Q: What does r²SCAN+rVV10 give for P substituting for O in cubic perovskite SrFeO3 in Pm-3m (1 in 24)?
A: The density of states within about 0.4 eV of the Fermi level is 0.235 states/eV per atom, the net spin moment of the cell is 34.71 μB and the largest spin moment on one atom is 3.853 μB.